Calculated properties

Crystal; Space group; Functional; Remark; Result; experiment
ordered Sn0.5Si0.5O2; C2221; SevenNet-l3i5+D3(BJ) (machine-learned potential); -; "shear modulus (Hill average) 15.13 GPa; Young's modulus (Hill average) 33.82 GPa"; -
YScAl2N4; R-3m; MACE-MPA-0+D3(BJ) (machine-learned potential); -; "shear modulus (Hill average) 133.3 GPa; Young's modulus (Hill average) 333.8 GPa; elastic constant C11 413.0 GPa; elastic constant C12 150.0 GPa; elastic constant C13 97.64 GPa; elastic constant C33 501.1 GPa"; -
As4S3Se3; Cm; PET-OMat-S+D3(BJ) (machine-learned potential); -; "shear modulus (Hill average) 20.29 GPa; Young's modulus (Hill average) 49.78 GPa; Poisson's ratio (Hill average) 0.227"; -
ordered Sn0.5Si2.5C; Cm; MACE-MPA-0 (machine-learned potential); -; "shear modulus (Hill average) 50.20 GPa; Young's modulus (Hill average) 128.7 GPa; highest zone-centre vibration of the computed cell 680.5 cm⁻¹; Poisson's ratio (Hill average) 0.282; longitudinal speed of sound in a polycrystal 6.638 km/s; transverse speed of sound in a polycrystal 3.659 km/s"; -
Li3ZnSn; R3m; SevenNet-0 (machine-learned potential); -; "shear modulus (Hill average) 8.94 GPa; Young's modulus (Hill average) 24.84 GPa; elastic constant C11 65.95 GPa; elastic constant C12 32.70 GPa; elastic constant C13 20.42 GPa; elastic constant C33 59.15 GPa"; -
rock salt PbTe; Fm-3m; PET-OMAD-S (machine-learned potential); -; "shear modulus (Hill average) 19.82 GPa; Young's modulus (Hill average) 50.95 GPa; elastic constant C11 114.9 GPa; elastic constant C12 1.93 GPa; elastic constant C44 8.03 GPa; Poisson's ratio (Hill average) 0.285"; shear modulus = 22 GPa (cubic, polycrystal, 293 K, isotropic average from single-crystal data), Young's modulus = 58 GPa, C11 = 107.95 GPa (single crystal, 303.2 K), C12 = 7.64 GPa (single crystal, 303.2 K), C44 = 13 GPa (302 K, ultrasonic pulse-echo), Poisson's ratio = 0.27 (cubic, polycrystal, 293 K)
ordered Hf2Al0.25Ga0.75; P422; SevenNet-l3i5 (machine-learned potential); -; "shear modulus (Hill average) 38.69 GPa; Young's modulus (Hill average) 104.9 GPa; highest zone-centre vibration of the computed cell 303.9 cm⁻¹; energy of mixing from Hf2Ga and Hf2Al in the I4/mcm structure -6.934 meV/atom; Poisson's ratio (Hill average) 0.355; longitudinal speed of sound in a polycrystal 3.866 km/s"; -
Rh2LiAuPb8; P422; PET-OMAD-S (machine-learned potential); -; "shear modulus (Hill average) 19.97 GPa; Young's modulus (Hill average) 54.40 GPa; highest zone-centre vibration of the computed cell 310.6 cm⁻¹; energy of mixing from RhAuPb4 and RhLiPb4 in the I422 structure -3.204 meV/atom"; -
Ge2CSi7; Cm; PET-OMAD-S (machine-learned potential); -; "shear modulus (Hill average) 57.65 GPa; Young's modulus (Hill average) 144.0 GPa; highest zone-centre vibration of the computed cell 718.1 cm⁻¹; energy of mixing from Ge3Si7 and C3Si7 in the Imm2 structure 76.74 meV/atom; Poisson's ratio (Hill average) 0.249; Vickers hardness (empirical estimate) 8.704 GPa"; -
AuAgCs2O2; Fmmm; r²SCAN+rVV10; -; "shear modulus (Hill average) 10.41 GPa; Young's modulus (Hill average) 27.80 GPa; highest zone-centre vibration of the computed cell 544.5 cm⁻¹; energy of mixing from CsAuO and CsAgO in the I4/mmm structure -8.524 meV/atom; Poisson's ratio (Hill average) 0.335; longitudinal speed of sound in a polycrystal 2.567 km/s"; -
ordered GaSb0.75P0.25; P-43m; PET-OMat-S (machine-learned potential); -; "shear modulus (Hill average) 30.71 GPa; Young's modulus (Hill average) 76.43 GPa; energy of mixing from GaSb and GaP in the F-43m structure 44.56 meV/atom; Poisson's ratio (Hill average) 0.244; Vickers hardness (empirical estimate) 4.637 GPa; longitudinal speed of sound in a polycrystal 4.226 km/s"; -
Cu3TaSeS3; R3m; PET-OMat-S (machine-learned potential); -; "shear modulus (Hill average) 23.52 GPa; Young's modulus (Hill average) 58.34 GPa; highest zone-centre vibration of the computed cell 404.6 cm⁻¹; energy of mixing from Cu3TaS4 and Cu3TaSe4 in the P-43m structure -2.341 meV/atom; Poisson's ratio (Hill average) 0.240; longitudinal speed of sound in a polycrystal 3.619 km/s"; -
BiSbSeTe2; R3m; SevenNet-l3i5+D3(BJ) (machine-learned potential); -; "shear modulus (Hill average) 16.05 GPa; Young's modulus (Hill average) 41.80 GPa; elastic constant C11 64.87 GPa; elastic constant C12 25.60 GPa; elastic constant C13 26.87 GPa; elastic constant C33 38.48 GPa"; -
NbWSi4; P-1; PET-MAD-S 1.6 (machine-learned potential); -; "shear modulus (Hill average) 159.0 GPa; Young's modulus (Hill average) 366.2 GPa; Poisson's ratio (Hill average) 0.152; longitudinal speed of sound in a polycrystal 7.069 km/s; transverse speed of sound in a polycrystal 4.529 km/s; elastic Debye temperature 616.1 K"; -
Pb2Cs2IBr5; I4/mmm; PET-OMAD-S+D3(BJ) (machine-learned potential); -; "shear modulus (Hill average) 8.77 GPa; Young's modulus (Hill average) 23.24 GPa; highest zone-centre vibration of the computed cell 174.5 cm⁻¹; Poisson's ratio (Hill average) 0.325; longitudinal speed of sound in a polycrystal 2.602 km/s; transverse speed of sound in a polycrystal 1.325 km/s"; -
In2CS; R3m; PET-OMAD-S (machine-learned potential); -; "shear modulus (Hill average) 31.08 GPa; Young's modulus (Hill average) 81.30 GPa; elastic constant C11 133.9 GPa; elastic constant C12 53.38 GPa; elastic constant C13 33.95 GPa; elastic constant C33 126.6 GPa"; -
SnGeCSi5; Amm2; PET-OMat-S (machine-learned potential); -; "shear modulus (Hill average) 28.51 GPa; Young's modulus (Hill average) 76.23 GPa; highest zone-centre vibration of the computed cell 607.7 cm⁻¹; Poisson's ratio (Hill average) 0.337; Vickers hardness (empirical estimate) 4.306 GPa; longitudinal speed of sound in a polycrystal 5.475 km/s"; -
Fe2BiTiO6; R3; SevenNet-l3i5 (machine-learned potential); not the ground state; "shear modulus (Hill average) 30.99 GPa; Young's modulus (Hill average) 86.16 GPa; elastic constant C11 224.6 GPa; elastic constant C12 125.1 GPa; elastic constant C13 89.47 GPa; elastic constant C33 155.5 GPa"; -
PtNiSi; I-4m2; SevenNet-0 (machine-learned potential); -; "shear modulus (Hill average) 27.56 GPa; Young's modulus (Hill average) 78.73 GPa; elastic constant C11 212.1 GPa; elastic constant C12 169.4 GPa; elastic constant C44 32.68 GPa; Poisson's ratio (Hill average) 0.428"; -
SnGeSi4N8; Pm; PET-OMat-S (machine-learned potential); -; "shear modulus (Hill average) 82.70 GPa; Young's modulus (Hill average) 216.0 GPa"; -
PtRuRe2Si2; Pmn21; SevenNet-0 (machine-learned potential); -; "shear modulus (Hill average) 14.73 GPa; Young's modulus (Hill average) 42.51 GPa"; -
ordered HgTe0.25Se0.75; P-43m; PET-MAD-S 1.6+D3(BJ) (machine-learned potential); -; "shear modulus (Hill average) 11.79 GPa; Young's modulus (Hill average) 32.61 GPa; highest zone-centre vibration of the computed cell 166.2 cm⁻¹; energy of mixing from HgTe and HgSe in the F-43m structure 7.306 meV/atom; Poisson's ratio (Hill average) 0.382; longitudinal speed of sound in a polycrystal 2.799 km/s"; -
Sn4GeC3; P-43m; PBE; -; "shear modulus (Hill average) 55.43 GPa; Young's modulus (Hill average) 138.3 GPa; highest zone-centre vibration of the computed cell 500.7 cm⁻¹; energy of mixing from SnGe and SnC in the F-43m structure 222.5 meV/atom"; -
Al3GaIn2P6; Cm; PET-OMat-S (machine-learned potential); -; "shear modulus (Hill average) 39.85 GPa; Young's modulus (Hill average) 101.0 GPa; highest zone-centre vibration of the computed cell 408.8 cm⁻¹; energy of mixing from GaAlP2 and InAlP2 in the R3m structure -1.760 meV/atom; Poisson's ratio (Hill average) 0.267; Vickers hardness (empirical estimate) 6.017 GPa"; -
PtNi2Cu2Al5; P3m1; EAM (force field); -; "shear modulus (Hill average) 17.41 GPa; Young's modulus (Hill average) 48.90 GPa; elastic constant C11 107.0 GPa; elastic constant C12 90.93 GPa; elastic constant C13 57.78 GPa; elastic constant C33 139.9 GPa"; -
InAl3Cd2O8; R-3m; MACE-MPA-0 (machine-learned potential); -; "shear modulus (Hill average) 64.76 GPa; Young's modulus (Hill average) 170.1 GPa; highest zone-centre vibration of the computed cell 673.5 cm⁻¹; energy of mixing from CdIn2O4 and CdAl2O4 in the Fd-3m structure 21.22 meV/atom; Poisson's ratio (Hill average) 0.313; longitudinal speed of sound in a polycrystal 6.524 km/s"; -
CdMg5; P-62m; PET-MAD-S 1.6 (machine-learned potential); -; "shear modulus (Hill average) 20.65 GPa; Young's modulus (Hill average) 53.00 GPa; highest zone-centre vibration of the computed cell 260.4 cm⁻¹; energy of mixing from Cd and Mg in the P63/mmc structure -42.36 meV/atom; Poisson's ratio (Hill average) 0.283; longitudinal speed of sound in a polycrystal 4.804 km/s"; -
SnTiGe4O12; C2; rigid-ion Morse (force field); -; "shear modulus (Hill average) 58.99 GPa; Young's modulus (Hill average) 150.5 GPa; highest zone-centre vibration of the computed cell 1034 cm⁻¹; energy of mixing from TiGe2O6 and SnGe2O6 in the C2/c structure 1.583 meV/atom; Poisson's ratio (Hill average) 0.276; longitudinal speed of sound in a polycrystal 6.508 km/s"; -
Ni5CoFePt; Immm; EAM (force field); -; "shear modulus (Hill average) 70.08 GPa; Young's modulus (Hill average) 187.4 GPa; highest zone-centre vibration of the computed cell 314.4 cm⁻¹; energy of mixing from PtFeNi6 and PtFeCo6 in the Fm-3m structure 0.724 meV/atom"; -
ordered Hf0.5Zr0.5Si; Pmc21; PET-OMat-S (machine-learned potential); -; "shear modulus (Hill average) 88.70 GPa; Young's modulus (Hill average) 220.6 GPa; Poisson's ratio (Hill average) 0.244; longitudinal speed of sound in a polycrystal 5.809 km/s; transverse speed of sound in a polycrystal 3.381 km/s; elastic Debye temperature 430.7 K"; -
chalcopyrite InAgTe2; -; SevenNet-l3i5+D3(BJ) (machine-learned potential); -; "shear modulus (Hill average) 9.56 GPa; Young's modulus (Hill average) 26.51 GPa; elastic constant C11 46.81 GPa; elastic constant C12 34.74 GPa; elastic constant C13 34.97 GPa; elastic constant C33 47.24 GPa"; -
ordered Si0.875Ge0.125; P-43m; GFN1-xTB (tight binding); -; "shear modulus (Hill average) 44.85 GPa; Young's modulus (Hill average) 113.8 GPa; energy of mixing from Si and Ge in the Fd-3m structure -53.79 meV/atom; Poisson's ratio (Hill average) 0.269; Vickers hardness (empirical estimate) 6.772 GPa; longitudinal speed of sound in a polycrystal 7.520 km/s"; -